Relaxed structures from a DFT study of the reaction SiH2(NEt2)2 → SiH2(NEt2)* + NEt2* (dissociative adsorption) on bare β-Si3N4(0001)

They can include metastable forms, forms that only their symmetry keeps from distorting, and reference structures, such as a clean host or a free molecule. Many lattices were held, and may come from another functional. Learned potentials proposed many of the starting structures, and made any amorphous part.

A slab (8 C, 40 H, 62 N and 46 Si atoms), relaxed in r2SCAN+rVV10 with the first 60 atoms held:
156
Lattice="13.1581 0 0 -6.5791 11.3953 0 0 0 27.5" pbc="T T F"
H 10.907 0.976 6
H 6.859 1.361 6
H 1.971 1.461 6
H 4.328 4.775 6
H 0.28 5.159 6
H 8.55 5.26 6
H -2.251 8.573 6
H 6.859 8.958 6
H 1.971 9.058 6
H 4.546 1.866 6.36
H -0.657 2.727 6.36
H 9.269 3.005 6.359
H -2.033 5.664 6.36
H 5.922 6.525 6.36
H 2.689 6.803 6.359
H 4.546 9.463 6.36
H -0.657 10.323 6.36
H -3.89 10.602 6.359
N 8.772 0 7.197
Si 10.487 0.212 7.197
Si 7.731 1.379 7.197
Si 1.52 2.207 7.197
N -0.203 2.392 7.197
N 4.609 2.426 7.197
N 8.752 2.779 7.197
N 2.193 3.798 7.197
Si 3.908 4.011 7.197
Si 1.152 5.177 7.197
Si 8.099 6.006 7.197
N -1.97 6.225 7.197
N 6.376 6.191 7.197
N 2.173 6.577 7.197
N -4.386 7.597 7.197
Si -2.672 7.809 7.197
Si 7.731 8.975 7.197
Si 1.52 9.804 7.197
N -0.203 9.989 7.197
N 4.609 10.023 7.197
N -4.406 10.375 7.197
N 4.386 0 8.649
N 10.985 1.02 8.649
N 1.97 1.372 8.649
N 6.783 1.406 8.649
Si 5.059 1.591 8.649
Si -1.152 2.42 8.649
Si 9.251 3.586 8.649
N -2.193 3.799 8.649
N 4.406 4.818 8.649
N 0.203 5.205 8.649
N 8.549 5.171 8.649
Si -1.52 5.389 8.649
Si 5.427 6.218 8.649
Si 2.672 7.384 8.649
N 4.386 7.597 8.649
N -2.173 8.617 8.649
N 1.97 8.969 8.649
N 6.782 9.003 8.649
Si 5.059 9.188 8.649
Si -1.152 10.017 8.649
Si -3.908 11.183 8.649
N 8.773 0.003 10.118
Si 10.502 0.187 10.071
Si 7.739 1.406 10.072
Si 1.5 2.218 10.068
N -0.229 2.36 10.109
N 4.658 2.419 10.11
N 8.736 2.822 10.116
N 2.206 3.809 10.127
Si 3.946 3.994 10.134
Si 1.173 5.199 10.065
Si 8.069 6.008 10.064
N -1.93 6.212 10.113
N 6.349 6.161 10.107
N 2.159 6.621 10.11
N -4.388 7.599 10.128
Si -2.655 7.78 10.07
Si 7.748 9.009 10.07
Si 1.491 9.809 10.067
N -0.228 9.952 10.109
N 4.658 10.017 10.116
N -4.419 10.417 10.111
N 10.899 1.028 11.548
N 6.803 1.318 11.537
N 2.022 1.437 11.526
N 0.23 5.119 11.525
N 8.625 5.242 11.53
N -2.24 8.623 11.536
N 2.025 9.043 11.541
Si 5.048 1.58 11.634
Si -1.159 2.399 11.638
Si 9.254 3.607 11.635
N 10.968 3.788 11.599
N 4.371 4.816 11.634
Si -1.494 5.368 11.63
Si 5.412 6.209 11.622
Si 2.665 7.411 11.622
N 4.385 7.602 11.591
N 6.825 8.947 11.55
Si 5.088 9.179 11.637
Si -1.172 10.008 11.624
Si -3.905 11.22 11.628
N -2.194 11.381 11.563
Si 7.977 6.21 12.749
Si 7.942 1.464 12.775
Si 1.358 2.381 12.766
Si 1.38 5.234 12.762
Si -2.661 7.581 12.794
Si -5.178 9.085 12.785
Si 1.323 9.957 12.782
Si 3.866 11.363 12.786
N -0.225 2.359 13.032
N 4.604 2.364 13.013
N 8.735 2.832 13.042
N -1.924 6.184 13.043
N 6.401 6.281 12.989
N 2.134 6.628 13.013
N -0.256 9.969 13.042
N -4.38 10.445 13.05
Si 3.987 3.866 13.066
N 4.636 9.983 13.051
N 2.193 3.805 13.241
N 8.766 0.002 13.256
N -4.336 7.631 13.265
H 6.387 4.092 13.932
H 4.371 7.099 14.038
N 4.496 4.512 14.815
C 5.958 4.057 14.929
H 5.906 3 15.193
Si 4.053 6.335 15.221
H 6.273 7.837 15.176
H 3.737 2.605 15.333
H 7.056 5.825 15.521
H 2.649 3.949 15.7
H 2.671 6.105 15.685
C 3.683 3.615 15.753
H 7.827 4.273 15.87
C 6.871 4.809 15.87
H 5.478 9.111 16.069
C 5.901 8.102 16.173
N 4.841 7.138 16.505
H 7.827 8.821 16.798
H 6.507 4.868 16.895
C 4.153 3.598 17.194
C 7.055 8.138 17.164
H 5.127 3.122 17.31
H 7.508 7.153 17.3
H 2.949 8.911 17.38
H 4.203 4.596 17.633
H 3.432 3.015 17.772
C 4.267 7.258 17.839
H 3.46 6.523 17.927
H 6.738 8.501 18.145
C 3.694 8.64 18.133
H 4.468 9.411 18.133
H 5.011 6.992 18.606
H 3.216 8.651 19.116

A slab (8 C, 40 H, 62 N and 46 Si atoms), relaxed in r2SCAN+rVV10 with the first 60 atoms held:
156
Lattice="13.1581 0 0 -6.5791 11.3953 0 0 0 27.5" pbc="T T F"
H 10.907 0.976 6
H 6.859 1.361 6
H 1.971 1.461 6
H 4.328 4.775 6
H 0.28 5.159 6
H 8.55 5.26 6
H -2.251 8.573 6
H 6.859 8.958 6
H 1.971 9.058 6
H 4.546 1.866 6.36
H -0.657 2.727 6.36
H 9.268 3.005 6.359
H -2.033 5.664 6.36
H 5.922 6.525 6.36
H 2.69 6.803 6.359
H 4.546 9.463 6.36
H -0.657 10.323 6.36
H -3.89 10.602 6.359
N 8.772 0 7.197
Si 10.487 0.212 7.197
Si 7.731 1.378 7.197
Si 1.52 2.207 7.197
N -0.203 2.392 7.197
N 4.609 2.426 7.197
N 8.752 2.779 7.197
N 2.193 3.798 7.197
Si 3.908 4.011 7.197
Si 1.152 5.177 7.197
Si 8.099 6.006 7.197
N -1.97 6.225 7.197
N 6.376 6.19 7.197
N 2.173 6.577 7.197
N -4.386 7.597 7.197
Si -2.672 7.809 7.197
Si 7.731 8.975 7.197
Si 1.52 9.804 7.197
N -0.203 9.989 7.197
N 4.609 10.023 7.197
N -4.406 10.375 7.197
N 4.386 0 8.649
N 10.985 1.02 8.649
N 1.97 1.372 8.649
N 6.782 1.406 8.649
Si 5.059 1.591 8.649
Si -1.152 2.42 8.649
Si 9.251 3.586 8.649
N -2.193 3.798 8.649
N 4.406 4.818 8.649
N 0.203 5.205 8.649
N 8.549 5.171 8.649
Si -1.52 5.39 8.649
Si 5.427 6.218 8.649
Si 2.672 7.384 8.649
N 4.386 7.597 8.649
N -2.173 8.617 8.649
N 1.97 8.969 8.649
N 6.782 9.003 8.649
Si 5.059 9.188 8.649
Si -1.152 10.017 8.649
Si -3.908 11.183 8.649
N 8.771 0.002 10.122
Si 10.5 0.19 10.07
Si 7.738 1.406 10.073
Si 1.501 2.217 10.068
N -0.228 2.361 10.109
N 4.655 2.421 10.107
N 8.738 2.82 10.114
N 2.203 3.81 10.125
Si 3.942 3.995 10.133
Si 1.172 5.2 10.065
Si 8.072 6.011 10.059
N -1.93 6.214 10.112
N 6.351 6.163 10.106
N 2.159 6.623 10.113
N 8.768 7.601 10.125
Si -2.657 7.782 10.069
Si 7.744 9.01 10.084
Si 1.489 9.806 10.069
N -0.229 9.956 10.109
N 4.653 10.019 10.112
N -4.42 10.416 10.113
N 10.898 1.035 11.544
N 6.799 1.325 11.538
N 2.027 1.435 11.524
N 0.231 5.127 11.528
N 8.628 5.242 11.52
N -2.24 8.628 11.532
N 2.017 9.039 11.546
Si 5.044 1.586 11.632
Si -1.156 2.404 11.637
Si 9.256 3.609 11.631
N -2.188 3.792 11.599
N 4.366 4.823 11.627
Si -1.494 5.373 11.632
Si 5.414 6.206 11.617
Si 2.667 7.409 11.628
N 4.387 7.602 11.589
N 6.817 8.95 11.566
Si 5.081 9.183 11.626
Si -1.175 10.012 11.624
Si -3.907 11.21 11.633
N -2.195 11.386 11.568
Si 7.979 6.209 12.734
Si 7.932 1.48 12.778
Si 1.363 2.377 12.761
Si 1.386 5.233 12.76
Si -2.674 7.584 12.782
Si 1.319 9.966 12.781
Si 3.851 11.375 12.778
Si -5.228 9.095 12.852
N -0.221 2.363 13.03
N 4.615 2.387 13.009
N 8.732 2.845 13.041
N -1.929 6.191 13.041
N 6.4 6.242 12.994
N 2.16 6.615 13.027
N -0.26 9.977 13.044
N 4.604 9.985 13.036
Si 3.995 3.884 13.068
N -4.399 10.452 13.051
N 2.198 3.801 13.229
N -4.342 7.628 13.247
N 8.755 0.015 13.256
H 4.416 7.232 13.972
H 6.466 4.277 14.209
H 6.366 8.667 14.249
N 4.461 4.574 14.821
H 5.702 1.971 14.899
C 5.907 4.121 15.128
Si 4.276 6.447 15.174
C 6.745 8.824 15.286
H 7.743 9.273 15.311
H 7.251 6.742 15.433
H 2.509 4.157 15.534
H 7.216 2.559 15.634
C 6.128 2.691 15.599
H 3.612 2.79 15.565
H 6.043 9.561 15.686
C 3.524 3.857 15.786
H 2.949 6.494 15.815
H 6.29 4.815 15.879
C 6.722 7.489 16.03
N 5.388 6.997 16.376
H 5.749 2.483 16.601
H 7.3 7.599 16.954
C 3.774 4.126 17.259
H 4.817 4.006 17.548
H 3.454 5.126 17.552
H 3.834 7.304 17.737
C 4.912 7.485 17.674
H 5.033 8.578 17.723
H 3.182 3.41 17.836
H 5.47 5.769 18.882
C 5.603 6.852 18.876
H 6.675 7.059 18.888
H 5.183 7.254 19.803

A slab (8 C, 40 H, 62 N and 46 Si atoms), relaxed in r2SCAN+rVV10 with the first 60 atoms held:
156
Lattice="13.1581 0 0 -6.5791 11.3953 0 0 0 27.5" pbc="T T F"
H 10.907 0.976 6
H 6.859 1.361 6
H 1.971 1.461 6
H 4.328 4.775 6
H 0.28 5.159 6
H 8.55 5.26 6
H -2.251 8.573 6
H 6.859 8.958 6
H 1.971 9.058 6
H 4.546 1.866 6.36
H -0.657 2.727 6.36
H 9.269 3.005 6.359
H -2.033 5.664 6.36
H 5.922 6.525 6.36
H 2.689 6.803 6.359
H 4.546 9.463 6.36
H -0.657 10.323 6.36
H -3.89 10.602 6.359
N 8.772 0 7.197
Si 10.487 0.212 7.197
Si 7.731 1.379 7.197
Si 1.52 2.207 7.197
N -0.203 2.392 7.197
N 4.609 2.426 7.197
N 8.752 2.779 7.197
N 2.193 3.798 7.197
Si 3.908 4.011 7.197
Si 1.152 5.177 7.197
Si 8.099 6.006 7.197
N -1.97 6.225 7.197
N 6.376 6.191 7.197
N 2.173 6.577 7.197
N -4.386 7.597 7.197
Si -2.672 7.809 7.197
Si 7.731 8.975 7.197
Si 1.52 9.804 7.197
N -0.203 9.989 7.197
N 4.609 10.023 7.197
N -4.406 10.375 7.197
N 4.386 0 8.649
N 10.985 1.02 8.649
N 1.97 1.372 8.649
N 6.783 1.406 8.649
Si 5.059 1.591 8.649
Si -1.152 2.42 8.649
Si 9.251 3.586 8.649
N -2.193 3.799 8.649
N 4.406 4.818 8.649
N 0.203 5.205 8.649
N 8.549 5.171 8.649
Si -1.52 5.389 8.649
Si 5.427 6.218 8.649
Si 2.672 7.384 8.649
N 4.386 7.597 8.649
N -2.173 8.617 8.649
N 1.97 8.969 8.649
N 6.782 9.003 8.649
Si 5.059 9.188 8.649
Si -1.152 10.017 8.649
Si -3.908 11.183 8.649
Si 10.479 0.191 10.049
Si 7.745 1.392 10.068
Si 1.495 2.208 10.068
N -0.231 2.358 10.114
N 4.645 2.419 10.106
N 8.75 2.807 10.11
N 2.193 3.806 10.123
Si 3.925 3.981 10.068
Si 1.166 5.208 10.069
Si 8.068 6.006 10.065
N -1.931 6.213 10.111
N 6.342 6.153 10.114
N 2.16 6.623 10.112
N 8.758 7.592 10.119
Si -2.667 7.787 10.068
Si 7.745 9.006 10.112
Si 1.48 9.771 10.149
N -0.232 9.952 10.108
N 4.635 10.017 10.108
N -4.428 10.414 10.101
N 2.193 11.38 10.13
N 10.935 1 11.525
N 6.797 1.344 11.52
N 2.033 1.429 11.519
N 4.341 4.803 11.55
N 0.228 5.11 11.541
N 8.605 5.234 11.531
N -2.278 8.649 11.512
Si 5.104 9.134 11.528
N 4.378 0.003 11.552
Si 5.07 1.564 11.62
Si -1.16 2.406 11.635
Si 9.247 3.608 11.634
N 10.968 3.789 11.608
Si -1.509 5.386 11.638
Si 5.416 6.18 11.635
Si 2.654 7.414 11.636
N 4.39 7.589 11.608
N 6.806 8.958 11.596
Si -1.17 10.014 11.629
Si -3.903 11.178 11.621
N 1.995 9.02 11.654
Si 10.32 0.03 12.732
Si 7.922 1.463 12.766
Si 1.34 2.296 12.782
Si 3.873 3.736 12.785
Si 1.396 5.191 12.759
Si 7.95 6.197 12.76
Si -2.721 7.614 12.768
N -0.243 2.319 13.049
N 4.652 2.364 13.049
N 8.759 2.807 13.03
N -1.946 6.229 13.024
N 6.362 6.179 13.026
N 2.274 6.502 12.999
Si 7.791 9.12 13.047
N -0.304 9.935 13.024
N 4.628 10.033 12.996
N -4.445 10.453 13.004
N 8.72 0.012 13.205
N -4.383 7.626 13.248
Si 1.308 9.759 13.151
N 2.194 3.735 13.261
H 4.548 7.715 14.398
H 0.679 7.489 14.451
Si 4.865 9.138 14.455
H -6.215 11.277 14.586
N 1.843 9.22 14.735
N 6.736 9.177 14.672
H 6.795 7.115 15.065
H 6.779 0.142 15.187
C 1.111 8.051 15.277
H -3.941 10.384 15.301
C 7.053 10.512 15.357
H 2.779 6.706 15.503
H 2.643 11.012 15.534
C 7.068 8.022 15.605
H 4.416 9.903 15.62
H 8.148 8.02 15.754
C 1.882 10.271 15.783
H 0.26 8.403 15.873
C -4.739 10.604 16.009
C 1.986 7.135 16.118
H 6.276 10.677 16.107
C 0.576 11.009 16.068
H 1.978 0.242 16.34
H -0.224 10.335 16.382
H 1.386 6.317 16.53
H 2.227 9.788 16.706
H 5.264 7.93 16.842
H 7.32 0.342 16.868
C 6.346 8.055 16.942
H -4.654 9.965 16.891
H 2.438 7.665 16.963
H 6.706 7.209 17.532
H 6.538 8.964 17.514

A slab (8 C, 40 H, 62 N and 46 Si atoms), relaxed in r2SCAN+rVV10 with the first 60 atoms held:
156
Lattice="13.1581 0 0 -6.5791 11.3953 0 0 0 27.5" pbc="T T F"
H 10.907 0.976 6
H 6.859 1.361 6
H 1.971 1.461 6
H 4.328 4.775 6
H 0.28 5.159 6
H 8.55 5.26 6
H -2.251 8.573 6
H 6.859 8.958 6
H 1.971 9.058 6
H 4.546 1.866 6.36
H -0.657 2.727 6.36
H 9.269 3.005 6.359
H -2.033 5.664 6.36
H 5.922 6.525 6.36
H 2.689 6.803 6.359
H 4.546 9.463 6.36
H -0.657 10.323 6.36
H -3.89 10.602 6.359
N 8.772 0 7.197
Si 10.487 0.212 7.197
Si 7.731 1.379 7.197
Si 1.52 2.207 7.197
N -0.203 2.392 7.197
N 4.609 2.426 7.197
N 8.752 2.779 7.197
N 2.193 3.798 7.197
Si 3.908 4.011 7.197
Si 1.152 5.177 7.197
Si 8.099 6.006 7.197
N -1.97 6.225 7.197
N 6.376 6.191 7.197
N 2.173 6.577 7.197
N -4.386 7.597 7.197
Si -2.672 7.809 7.197
Si 7.731 8.975 7.197
Si 1.52 9.804 7.197
N -0.203 9.989 7.197
N 4.609 10.023 7.197
N -4.406 10.375 7.197
N 4.386 0 8.649
N 10.985 1.02 8.649
N 1.97 1.372 8.649
N 6.783 1.406 8.649
Si 5.059 1.591 8.649
Si -1.152 2.42 8.649
Si 9.251 3.586 8.649
N -2.193 3.799 8.649
N 4.406 4.818 8.649
N 0.203 5.205 8.649
N 8.549 5.171 8.649
Si -1.52 5.389 8.649
Si 5.427 6.218 8.649
Si 2.672 7.384 8.649
N 4.386 7.597 8.649
N -2.173 8.617 8.649
N 1.97 8.969 8.649
N 6.782 9.003 8.649
Si 5.059 9.188 8.649
Si -1.152 10.017 8.649
Si -3.908 11.183 8.649
Si 10.477 0.191 10.045
Si 7.744 1.391 10.067
Si 1.496 2.207 10.069
N -0.23 2.36 10.112
N 4.64 2.416 10.106
N 8.746 2.808 10.109
N 2.19 3.806 10.127
Si 3.923 3.98 10.067
Si 1.162 5.208 10.071
Si 8.068 6.006 10.067
N -1.934 6.215 10.107
N 6.342 6.155 10.114
N 2.16 6.62 10.107
N 8.76 7.592 10.124
Si -2.665 7.79 10.07
Si 7.744 9.006 10.114
N -0.231 9.948 10.114
N 4.634 10.018 10.105
N -4.425 10.413 10.102
N 2.192 11.378 10.131
Si 1.481 9.769 10.152
N 10.93 1.011 11.513
N 6.792 1.341 11.515
N 2.036 1.425 11.519
N 4.341 4.803 11.546
N 0.217 5.116 11.542
N 8.593 5.231 11.535
N -2.274 8.649 11.52
Si 5.102 9.139 11.527
Si 5.067 1.562 11.621
Si -1.161 2.41 11.629
Si 9.242 3.607 11.632
N 10.962 3.789 11.602
Si -1.522 5.386 11.633
Si 5.415 6.179 11.634
Si 2.662 7.407 11.625
N 4.394 7.59 11.607
N 6.802 8.96 11.594
Si -1.155 10.008 11.646
Si -3.9 11.172 11.625
N -2.195 11.391 11.569
N 2.006 9.013 11.655
Si 10.314 0.046 12.719
Si 7.915 1.46 12.761
Si 1.339 2.291 12.781
Si 3.87 3.739 12.783
Si 1.386 5.186 12.759
Si 7.938 6.195 12.766
Si -2.75 7.613 12.762
N -0.245 2.322 13.043
N 4.652 2.368 13.048
N 8.758 2.8 13.026
N -1.99 6.218 13.012
N 6.35 6.173 13.032
N 2.283 6.486 12.976
N -0.274 9.921 13.039
N 4.628 10.053 12.978
N -4.452 10.451 13.007
Si 7.77 9.127 13.054
N 8.715 0.011 13.194
Si 1.341 9.736 13.168
N 2.19 3.731 13.26
N -4.405 7.63 13.254
H -0.021 7.298 14.256
H 4.482 7.782 14.474
Si 4.811 9.207 14.469
H -6.198 11.292 14.604
N 6.704 9.196 14.674
N 1.995 9.249 14.754
H 2.373 7.197 14.974
H 6.705 7.134 15.065
C 0.281 7.423 15.296
H -3.937 10.345 15.299
C 1.706 7.943 15.402
C 7.059 10.517 15.367
H -0.143 10.981 15.417
H 2.396 11.218 15.436
C 7.008 8.033 15.604
H 4.432 10.046 15.61
H 8.088 7.995 15.746
H 0.213 6.443 15.785
H -0.453 8.084 15.762
C 1.897 10.318 15.791
C -4.728 10.574 16.013
H 6.292 10.695 16.124
C 0.493 10.69 16.258
H 2.012 0.206 16.355
H 1.974 8.053 16.46
H 2.482 9.969 16.651
H 0.003 9.86 16.771
H 5.213 8.025 16.859
C 6.3 8.091 16.948
H -4.651 9.924 16.887
H 7.135 0.128 16.965
H 6.621 7.221 17.528
H 6.545 8.983 17.527

A slab (8 C, 40 H, 62 N and 46 Si atoms), relaxed in r2SCAN+rVV10 with the first 60 atoms held:
156
Lattice="13.1581 0 0 -6.5791 11.3953 0 0 0 27.5" pbc="T T F"
H 10.907 0.976 6
H 6.859 1.361 6
H 1.971 1.461 6
H 4.328 4.775 6
H 0.28 5.159 6
H 8.55 5.26 6
H -2.251 8.573 6
H 6.859 8.958 6
H 1.971 9.058 6
H 4.546 1.866 6.36
H -0.657 2.727 6.36
H 9.269 3.005 6.359
H -2.033 5.664 6.36
H 5.922 6.525 6.36
H 2.689 6.803 6.359
H 4.546 9.463 6.36
H -0.657 10.323 6.36
H -3.89 10.602 6.359
N 8.772 0 7.197
Si 10.487 0.212 7.197
Si 7.731 1.379 7.197
Si 1.52 2.207 7.197
N -0.203 2.392 7.197
N 4.609 2.426 7.197
N 8.752 2.779 7.197
N 2.193 3.798 7.197
Si 3.908 4.011 7.197
Si 1.152 5.177 7.197
Si 8.099 6.006 7.197
N -1.97 6.225 7.197
N 6.376 6.191 7.197
N 2.173 6.577 7.197
N -4.386 7.597 7.197
Si -2.672 7.809 7.197
Si 7.731 8.975 7.197
Si 1.52 9.804 7.197
N -0.203 9.989 7.197
N 4.609 10.023 7.197
N -4.406 10.375 7.197
N 4.386 0 8.649
N 10.985 1.02 8.649
N 1.97 1.372 8.649
N 6.783 1.406 8.649
Si 5.059 1.591 8.649
Si -1.152 2.42 8.649
Si 9.251 3.586 8.649
N -2.193 3.799 8.649
N 4.406 4.818 8.649
N 0.203 5.205 8.649
N 8.549 5.171 8.649
Si -1.52 5.389 8.649
Si 5.427 6.218 8.649
Si 2.672 7.384 8.649
N 4.386 7.597 8.649
N -2.173 8.617 8.649
N 1.97 8.969 8.649
N 6.782 9.003 8.649
Si 5.059 9.188 8.649
Si -1.152 10.017 8.649
Si -3.908 11.183 8.649
Si 10.478 0.191 10.048
Si 7.744 1.392 10.068
Si 1.495 2.208 10.068
N -0.231 2.359 10.113
N 4.645 2.419 10.105
N 8.749 2.807 10.11
N 2.193 3.805 10.124
Si 3.925 3.981 10.068
Si 1.165 5.207 10.069
Si 8.069 6.005 10.067
N -1.931 6.214 10.111
N 6.343 6.154 10.114
N 2.16 6.621 10.108
N 8.76 7.591 10.123
Si -2.664 7.789 10.071
Si 7.745 9.005 10.113
Si 1.479 9.77 10.149
N -0.233 9.952 10.11
N 4.634 10.017 10.107
N -4.428 10.413 10.101
N 2.193 11.378 10.133
N 10.935 1.001 11.522
N 6.796 1.341 11.518
N 2.032 1.428 11.518
N 4.343 4.803 11.549
N 0.225 5.11 11.541
N 8.602 5.231 11.535
N -2.272 8.651 11.517
Si 5.104 9.133 11.524
N 4.375 0.004 11.554
Si 5.069 1.565 11.621
Si -1.161 2.407 11.634
Si 9.245 3.603 11.636
N 10.966 3.789 11.609
Si -1.511 5.385 11.638
Si 5.416 6.179 11.634
Si 2.657 7.409 11.63
N 4.391 7.588 11.605
N 6.805 8.958 11.595
Si -1.166 10.021 11.635
Si -3.904 11.178 11.621
N 1.992 9.012 11.652
Si 10.321 0.034 12.73
Si 7.918 1.449 12.768
Si 1.338 2.294 12.782
Si 3.872 3.738 12.784
Si 1.395 5.188 12.759
Si 7.947 6.198 12.762
Si -2.727 7.614 12.768
N -0.245 2.318 13.048
N 4.652 2.367 13.048
N 8.76 2.792 13.027
N -1.95 6.228 13.023
N 6.359 6.182 13.028
N 2.282 6.493 12.986
Si 7.787 9.122 13.047
N -0.293 9.963 13.028
N 4.623 10.031 12.986
N -4.448 10.453 13.004
N 8.724 0.001 13.211
Si 1.315 9.748 13.15
N 2.193 3.732 13.261
N -4.387 7.628 13.252
H 0.506 7.57 14.289
H 4.522 7.741 14.439
Si 4.857 9.162 14.457
H -6.204 11.285 14.583
N 1.822 9.154 14.74
N 6.726 9.187 14.674
H 6.775 7.126 15.071
C 0.966 8.015 15.172
H -3.942 10.341 15.312
H 2.581 6.608 15.4
C 7.055 10.522 15.356
H 2.457 11.018 15.496
C 7.047 8.034 15.611
H 4.399 9.977 15.586
H 8.125 8.028 15.77
H 0.125 8.412 15.762
C 1.752 10.232 15.765
H 0.75 10.697 15.754
C 1.691 6.92 15.946
H 1.031 6.049 16.045
C -4.737 10.6 16.011
H 6.278 10.698 16.104
H 2.005 0.244 16.312
H 5.23 7.963 16.829
C 6.312 8.076 16.941
H -4.671 9.985 16.911
H 1.981 7.226 16.952
C 2.059 9.798 17.19
H 3.022 9.283 17.261
H 6.655 7.228 17.538
H 6.507 8.984 17.514
H 1.292 9.143 17.604
H 2.105 10.69 17.82

A slab (8 C, 40 H, 62 N and 46 Si atoms), relaxed in r2SCAN+rVV10 with the first 60 atoms held:
156
Lattice="13.1581 0 0 -6.5791 11.3953 0 0 0 27.5" pbc="T T F"
H 10.907 0.976 6
H 6.859 1.361 6
H 1.971 1.461 6
H 4.328 4.775 6
H 0.28 5.159 6
H 8.55 5.26 6
H -2.251 8.573 6
H 6.859 8.958 6
H 1.971 9.058 6
H 4.546 1.866 6.36
H -0.657 2.727 6.36
H 9.268 3.005 6.359
H -2.033 5.664 6.36
H 5.922 6.525 6.36
H 2.69 6.803 6.359
H 4.546 9.463 6.36
H -0.657 10.323 6.36
H -3.89 10.602 6.359
N 8.772 0 7.197
Si 10.487 0.212 7.197
Si 7.731 1.378 7.197
Si 1.52 2.207 7.197
N -0.203 2.392 7.197
N 4.609 2.426 7.197
N 8.752 2.779 7.197
N 2.193 3.798 7.197
Si 3.908 4.011 7.197
Si 1.152 5.177 7.197
Si 8.099 6.006 7.197
N -1.97 6.225 7.197
N 6.376 6.19 7.197
N 2.173 6.577 7.197
N -4.386 7.597 7.197
Si -2.672 7.809 7.197
Si 7.731 8.975 7.197
Si 1.52 9.804 7.197
N -0.203 9.989 7.197
N 4.609 10.023 7.197
N -4.406 10.375 7.197
N 4.386 0 8.649
N 10.985 1.02 8.649
N 1.97 1.372 8.649
N 6.782 1.406 8.649
Si 5.059 1.591 8.649
Si -1.152 2.42 8.649
Si 9.251 3.586 8.649
N -2.193 3.798 8.649
N 4.406 4.818 8.649
N 0.203 5.205 8.649
N 8.549 5.171 8.649
Si -1.52 5.39 8.649
Si 5.427 6.218 8.649
Si 2.672 7.384 8.649
N 4.386 7.597 8.649
N -2.173 8.617 8.649
N 1.97 8.969 8.649
N 6.782 9.003 8.649
Si 5.059 9.188 8.649
Si -1.152 10.017 8.649
Si -3.908 11.183 8.649
Si 10.478 0.191 10.049
Si 7.744 1.392 10.068
Si 1.495 2.208 10.068
N -0.231 2.358 10.114
N 4.646 2.419 10.106
N 8.75 2.808 10.111
N 2.193 3.805 10.123
Si 3.925 3.981 10.069
Si 1.166 5.208 10.069
Si 8.068 6.007 10.066
N -1.931 6.214 10.111
N 6.342 6.153 10.115
N 2.16 6.622 10.112
N 8.758 7.592 10.119
Si -2.667 7.787 10.069
Si 7.744 9.006 10.113
Si 1.48 9.772 10.149
N -0.232 9.952 10.109
N 4.635 10.017 10.109
N -4.429 10.414 10.101
N 2.193 11.38 10.13
N 10.934 1 11.525
N 6.797 1.342 11.52
N 2.033 1.429 11.519
N 4.341 4.804 11.55
N 0.228 5.109 11.54
N 8.605 5.234 11.532
N -2.278 8.649 11.513
Si 5.105 9.135 11.528
N 4.377 0.003 11.554
Si 5.071 1.564 11.621
Si -1.16 2.406 11.635
Si 9.247 3.607 11.634
N 10.968 3.79 11.608
Si -1.508 5.386 11.639
Si 5.416 6.18 11.635
Si 2.654 7.414 11.635
N 4.39 7.589 11.609
N 6.806 8.957 11.596
Si -1.17 10.014 11.629
Si -3.904 11.178 11.622
N 1.995 9.02 11.654
Si 10.32 0.031 12.733
Si 7.923 1.461 12.766
Si 1.339 2.295 12.782
Si 3.873 3.736 12.785
Si 1.396 5.191 12.759
Si 7.95 6.198 12.76
Si -2.721 7.613 12.768
N -0.244 2.318 13.049
N 4.655 2.366 13.049
N 8.759 2.806 13.03
N -1.942 6.229 13.024
N 6.362 6.178 13.026
N 2.274 6.502 12.997
Si 7.791 9.12 13.048
N -0.303 9.936 13.024
N 4.629 10.034 12.995
N -4.447 10.454 13.006
N 8.72 0.011 13.206
N -4.382 7.626 13.249
Si 1.308 9.758 13.151
N 2.194 3.734 13.26
H 0.667 7.489 14.448
H 4.545 7.719 14.4
Si 4.867 9.141 14.455
H -6.21 11.276 14.598
N 1.842 9.213 14.733
N 6.736 9.175 14.674
H 6.786 7.112 15.063
H 6.771 0.126 15.202
C 1.114 8.041 15.273
H -3.937 10.389 15.305
C 7.057 10.507 15.365
H 2.778 6.685 15.465
H 2.639 11.005 15.535
C 7.06 8.017 15.606
H 4.417 9.911 15.617
H 8.139 8.011 15.76
C 1.882 10.26 15.785
H 0.273 8.39 15.885
C -4.735 10.593 16.018
C 1.996 7.113 16.093
H 6.28 10.669 16.116
C 0.574 10.992 16.079
H 1.976 0.225 16.37
H -0.221 10.313 16.395
H 1.396 6.295 16.506
H 2.234 9.775 16.705
H 5.25 7.943 16.836
H 7.318 0.321 16.881
H 2.461 7.633 16.938
C 6.333 8.05 16.941
H -4.647 9.939 16.888
H 6.678 7.194 17.526
H 6.537 8.951 17.522
